Calculations on a surface Si atom (bonded to Si and 2 Ge, and to Cl of the adsorbate; 0.7 Å below the adsorbate-free surface's top heavy atom) beside intact adsorbed SiMe3Cl on bare Si0.5Ge0.5(100), with buckled dimers (p(2×2)) (coverage 0.82 per nm²) with r2SCAN+rVV10 (remark: one random arrangement of the alloy; at best metastable, as a reacted form is lower) yield a bonded Si–Si distance of 2.36 angstrom, a Si-Ge bond length (min) of 2.40 angstrom, a largest bonded Si–Ge distance of 2.51 angstrom and a Si(surface)-Cl(adsorbate) bond distance of 2.48 angstrom.